compound & case & theory & remark & Sn 3d core-level shift relative to the perfect crystal [eV] \\
\hline
tetragonal rutile tin dioxide & substitutional gold impurity at the tin site (AuSn), charge +1, atom: Sn with 6 O at 2.05 to 2.09 Å, 3.2 Å from the defect & PBEsol ΔSCF on r2SCAN geometries & such values missed their lab check, which had only other elements & 0.31 \\